Simulation summary

Within r2SCAN on r2SCAN+rVV10 geometries, a C atom (bonded to 3 H and C; one of 2 alike) of intact adsorbed AlMe2(OiPr) on bare α-quartz SiO2(0001), closed by siloxane bridges (coverage 0.70 per nm²) is found to have a Bader charge of C (ground state) of 0.03 e, a Bader charge of C (with the core hole, counting its charge) of -1.10 e and an adsorbate's gain of Bader electrons with the core hole (which overstates the charge transfer) of 0.06.